rutile tin dioxide [P42/mnm, tetragonal] by DFT (PBEsol) (remark: doubtful: it includes the strain energy of another functional's geometry) => formation enthalpy -1.74 eV atom⁻¹ [expt.: formation enthalpy = -138.8 kcal/mol (rutile)]
rhombohedral KTaO3 (KTO) [R-3, rhombohedral] by r2SCAN meta-GGA => average electron effective mass 2.47 m_e [expt.: KTaO3 (phase not stated): electron mass = 0.8 m_e (n-type, slightly oxygen-deficient, from transport, transport measurements)]
hexagonal Ta2NbN3 [P-6, hexagonal], -0.5% biaxial strain parallel to (0001) by DFT (PBEsol) => average DOS within approximately ±0.2 eV of the Fermi level 0.104 states/eV per atom, E_strain 1.313 meV atom⁻¹, average in-plane stress (tensile positive) -3.513 GPa
tetragonal BaSrHf2O6 [P4/mmm, tetragonal] by DFT (PBE) => formation enthalpy -3.39 eV atom⁻¹